Calculations on the reaction O-H* + Hf(NMe2)4 → O-Hf(NMe2)3* + HNMe2 (Hf(NMe2)4 = tetrakis(dimethylamido)hafnium) at a full inhibitor layer of acetic acid (bound by AcOH + OH* → C2H3O2* + H2O; 3.4 per nm²), less one molecule per cell, on a-SiO2 with an OH site density of 4.1 sites/nm² (lateral cell area 1.45 nm², under 10 Pa of gas) with transition-state theory on ωB97M-V//r2SCAN+rVV10 (remark: not checked against measurements; from a constrained structure, not a true saddle; one patch of a glass that a learned potential made; the slab has a lower form; with estimated vibrations) yield an Arrhenius parameter E_a for the rate constant from the adsorbed state at 250 °C of 0.20 eV, a base-10 logarithm of the unimolecular rate constant from the adsorbed state in s⁻¹ at 250 °C of 11.1, a log10(k_−1/s⁻¹) for the reverse step at 250 °C of -3.3 and a base-10 logarithm of the reactive sticking coefficient, 250 °C of -1.9.

Calculations on an O atom (neighbours Ga at 1.85 Å (which has 4 O), Zn at 2.05 Å (5 O), In at 2.16 Å (5 O), Zn at 2.23 Å (4 O)) in InGaZnO4 in the amorphous state (defect-free, melt-quenched sample 4, broadened by 1 eV, energy scale aligned to the experimental peak of ZnO) with LAK with a full core hole on r2SCAN geometries (remark: not checked against measurements; a learned potential made the glass) yield a σ_peak (O K-edge absorption, 1st of 2 peaks) of 1.35 Mb and a cross section at the 2nd of 2 maxima in the O K-edge NEXAFS of 0.46 Mb.